Computed values

When BaAg2GaSe4 (space group I-42m) is calculated with r2SCAN meta-GGA, the mass per unit volume is 5.880 g/cc, the mean nearest-neighbour (NN) spacing is 2.594 Å, the lattice parameter a is 7.144 Å, the unit-cell parameter c is 8.175 Å and the average of the 4 shortest interatomic distances from the Ga site is 2.412 Å.

We ran r2SCAN meta-GGA on In₄GeP₂Te (space group I4̄2m) and found that its mass per unit volume is 5.163 g/cc, its mean nearest-neighbour (NN) spacing is 2.627 Å, its lattice parameter a is 6.130 Å, its unit-cell parameter c is 12.35 Å and its average of the 4 shortest interatomic distances from the P site is 2.600 Å.

When NiCuZn2Se4 (space group I-42m) is calculated with r2SCAN meta-GGA, the mass per unit volume is 5.611 g/cc, the mean nearest-neighbour (NN) spacing is 2.353 Å, the lattice parameter a is 5.439 Å, the unit-cell parameter c is 11.38 Å and the average of the 4 shortest interatomic distances from the Ni site is 2.312 Å.

When CoOsZrHf (space group F4̄3m) is calculated with r2SCAN meta-GGA, the mass per unit volume is 12.74 g/cc, the mean nearest-neighbour (NN) spacing is 2.800 Å, the lattice parameter a is 6.467 Å and the average of the 8 shortest interatomic distances from the Os site is 2.800 Å.

We ran r2SCAN meta-GGA on palladium monotelluride (space group P6₃mc) and found that its mass per unit volume is 7.390 g/cc, its mean nearest-neighbour (NN) spacing is 2.594 Å, its lattice parameter a is 3.967 Å, its unit-cell parameter c is 7.715 Å and its minimum Pd–neighbor distance d_min is 2.594 Å. Experiment gives PdTe (kotulskite, nickeline type, P63/mmc) a density of 9.18 g/cm³.

We ran r2SCAN meta-GGA on Hg5Se4Te (space group Immm) and found that its mass per unit volume is 9.715 g/cc, its mean nearest-neighbour (NN) spacing is 2.848 Å, its lattice parameter a is 4.079 Å, its unit-cell parameter b is 5.892 Å, its unit-cell parameter c is 20.57 Å and its average of the 6 shortest interatomic distances from the Hg site is 2.914 Å.

We ran DFT (PBEsol) on Ni₃Pt₄Mn₂Fe₃ (space group P2/m) (remark: not the ground state) and found that its mass per unit volume is 13.49 g/cc, its mean nearest-neighbour (NN) spacing is 2.563 Å, its lattice parameter a is 5.211 Å, its unit-cell parameter b is 3.712 Å, its unit-cell parameter c is 8.233 Å and its β angle of the conventional unit cell is 107.5 °.

When CrCoY₂O₆ (space group R3̄) is calculated with DFT (PBEsol), the mass per unit volume is 6.213 g/cc, the mean nearest-neighbour (NN) spacing is 1.966 Å, the lattice parameter a is 5.366 Å, the unit-cell parameter c is 12.37 Å and the average of the 9 shortest interatomic distances from the Y site is 2.484 Å.

When Nb3MnSi2Sn2 (space group P-6m2) is calculated with r2SCAN meta-GGA, the mass per unit volume is 7.042 g/cc, the mean nearest-neighbour (NN) spacing is 2.547 Å, the lattice parameter a is 3.706 Å, the unit-cell parameter c is 24.88 Å and the average of the 3 shortest interatomic distances from the Mn site is 2.356 Å.

When Ta₃ZrC₄ (space group Pm3̄m) is calculated with r2SCAN meta-GGA, the mass per unit volume is 12.27 g/cc, the mean nearest-neighbour (NN) spacing is 2.260 Å, the lattice parameter a is 4.520 Å and the average of the 6 shortest interatomic distances from the Zr site is 2.260 Å.

We ran DFT (PBEsol) on MgCu₂Cl₄ (space group Ama2) and found that its mass per unit volume is 3.214 g/cc, its mean nearest-neighbour (NN) spacing is 2.278 Å, its lattice parameter a is 7.675 Å, its unit-cell parameter b is 7.496 Å and its unit-cell parameter c is 10.53 Å.

When AgCoBa₂N₂ (space group Pmmm) is calculated with r2SCAN meta-GGA, the mass per unit volume is 6.316 g/cc, the mean nearest-neighbour (NN) spacing is 2.221 Å, the lattice parameter a is 3.622 Å, the unit-cell parameter b is 4.247 Å, the unit-cell parameter c is 8.023 Å and the average of the 2 shortest interatomic distances from the Ag site is 2.124 Å.

We ran r²SCAN+D3(BJ) on ordered HfS₁.₅Se₀.₅ (space group Cm) and found that its mass per unit volume is 5.006 g/cc, its mean nearest-neighbour (NN) spacing is 2.430 Å, its lattice parameter a is 10.19 Å, its unit-cell parameter b is 6.677 Å, its unit-cell parameter c is 6.853 Å and its β angle of the conventional unit cell is 130.8 °.

When SnPd₂Sb (space group Amm2) is calculated with DFT (PBEsol), the mass per unit volume is 9.978 g/cc, the mean nearest-neighbour (NN) spacing is 2.765 Å, the lattice parameter a is 4.245 Å, the unit-cell parameter b is 3.460 Å, the unit-cell parameter c is 10.27 Å and the average of the 8 shortest interatomic distances from the Pd site is 2.809 Å.

When RhCs₃F₆ (space group R3̄) is calculated with HSE06 hybrid DFT, the mass per unit volume is 4.701 g/cc, the mean nearest-neighbour (NN) spacing is 2.288 Å, the lattice parameter a is 6.870 Å, the unit-cell parameter c is 15.96 Å and the minimum Rh–neighbor distance d_min is 1.987 Å.

When Hg₃Sn₃Se₂Te₄ (space group C2/m) (ordered C2/m structure with 50% unlike-atom pairs) is calculated with r2SCAN meta-GGA, the mass per unit volume is 7.728 g/cc, the mean nearest-neighbour (NN) spacing is 2.841 Å, the lattice parameter a is 22.50 Å, the unit-cell parameter b is 4.359 Å, the unit-cell parameter c is 7.441 Å and the β angle of the conventional unit cell is 106.8 °.

When Ga₂NiMg₆ (space group P6̄2m) is calculated with r2SCAN meta-GGA, the mass per unit volume is 3.413 g/cc, the mean nearest-neighbour (NN) spacing is 2.758 Å, the lattice parameter a is 7.704 Å, the unit-cell parameter c is 3.255 Å and the average of the 11 shortest interatomic distances from the Ni site is 2.792 Å.

We ran HSE06 hybrid DFT on PbNa₂F₂I₄ (space group I4/mmm) and found that its mass per unit volume is 4.566 g/cc, its mean nearest-neighbour (NN) spacing is 2.791 Å, its lattice parameter a is 8.118 Å, its unit-cell parameter c is 8.817 Å and its average of the 12 shortest interatomic distances from the Na site is 3.766 Å.

We ran r2SCAN meta-GGA on triniobium aluminide (space group P4/mmm) and found that its mass per unit volume is 7.284 g/cc, its mean nearest-neighbour (NN) spacing is 2.833 Å, its lattice parameter a is 3.395 Å, its unit-cell parameter c is 6.046 Å and its mean first-shell distance at the Nb site is 2.851 Å. Experimentally, Nb3Al (A15, Pm-3n) has a density of 7.3 g/cm³.

When Sn₃Y (space group I4/mmm) is calculated with r2SCAN meta-GGA, the mass per unit volume is 6.936 g/cc, the mean nearest-neighbour (NN) spacing is 3.105 Å, the lattice parameter a is 8.524 Å, the unit-cell parameter c is 11.73 Å and the average of the 5 shortest interatomic distances from the Sn site is 3.128 Å.

We ran DFT (PBEsol) on Co₃Cr₂ (space group I4/mmm) and found that its mass per unit volume is 9.027 g/cc, its mean nearest-neighbour (NN) spacing is 2.441 Å, its lattice parameter a is 2.441 Å, its unit-cell parameter c is 17.33 Å and its average of the 12 shortest interatomic distances from the Co site is 2.444 Å.

We ran r2SCAN meta-GGA on InSc₃YN₅ (space group Imm2) and found that its mass per unit volume is 5.485 g/cc, its mean nearest-neighbour (NN) spacing is 2.275 Å, its lattice parameter a is 3.269 Å, its unit-cell parameter b is 4.632 Å, its unit-cell parameter c is 16.34 Å and its average of the 6 shortest interatomic distances from the In site is 2.356 Å.

We ran r2SCAN meta-GGA on PtHfGe (space group P6̄2m) and found that its mass per unit volume is 14.66 g/cc, its mean nearest-neighbour (NN) spacing is 2.608 Å, its lattice parameter a is 6.720 Å, its unit-cell parameter c is 3.878 Å and its minimum Pt–neighbor distance d_min is 2.503 Å.

When Ni2SiS4 (space group Fd-3m) is calculated with r2SCAN meta-GGA, the mass per unit volume is 4.125 g/cc, the mean nearest-neighbour (NN) spacing is 2.231 Å, the lattice parameter a is 9.589 Å and the mean first-shell distance at the S site is 2.191 Å.